CaAl2O4 (P6_3) was studied in r²SCAN, where its electrons per atom (filled shells, Al 3p) equals 0.7, its band centre from the valence band top (filled shells, Al 3p) equals -2.90 eV, its electrons per atom (filled shells, O 2p) equals 5.3 and its band centre from the valence band top (filled shells, O 2p) equals -1.87 eV. CuInHfTe2Se (Cmcm) was studied in r2SCAN+rVV10 shifted to the HSE06 gap, where its refractive index at long wavelengths equals 4.25, its electronic permittivity equals 18.0, its refractive index at 589 nm equals 4.83, its birefringence at long wavelengths equals 0.462, its birefringence at 589 nm equals 0.230 and its onset of direct absorption at 1 per μm equals 0.73 eV. Within r2SCAN+rVV10, Rb2SrCd2S4 (C2/m) is found to have an energy of formation of -1.39 eV per atom. Within r2SCAN+rVV10, Ba6BiTe2At3 (C2/m) is found to have a resistivity times mean free path along worst axis of 40.4 ×10⁻¹⁶ Ω m². Within HSE06, Na2BaPtH8 (P-3m1) is found to have a computed band gap of 2.14 eV. Rb3LaTb2Se6 (C2/m) was studied in HSE06 (remark: 4f levels left out), where its computed band gap equals 2.80 eV. Within r²SCAN, Mg8Pd2In3 (Cmmm) is found to have a nearest neighbours (Mg–Pd) of 2.66 Å and a nearest neighbours (Mg–In) of 2.93 Å. Within r2SCAN+rVV10, BaGdAuSe2S (Cmcm) is found to have a quadrupole coupling size (Gd) of 149 MHz, a highest NQR line (Gd) of 80.9 MHz, a field gradient Vzz (Se) of 18.5 ×10²¹ V/m², a field gradient's asymmetry (Se) of 0.05, a field gradient Vzz (S) of -6.62 ×10²¹ V/m² and a field gradient's asymmetry (S) of 0.89. Within r2SCAN+rVV10, AlH2Cl3 (Cmcm) is found to have a field gradient Vzz (Al) of -1.13 ×10²¹ V/m², a field gradient's asymmetry (Al) of 0.19, a quadrupole coupling size (Al) of 4.01 MHz, a highest NQR line (Al) of 1.19 MHz, a field gradient Vzz (H) of 3.17 ×10²¹ V/m² and a field gradient's asymmetry (H) of 0.03. Within r²SCAN, IrGa2 (Pnma) is found to have an absorption of a small sphere in water (400 to 700 nm) of 9.3 μm²/μm³ and an absorption of a small sphere in water (700 to 1350 nm) of 5.0 μm²/μm³. Within r²SCAN, LiO2 (Pbca) is found to have a r2SCAN gap without the coupling of 0.52 eV. Within r²SCAN, Fe3Co5 (I4mm) is found to have an energy of formation of -0.11 eV per atom.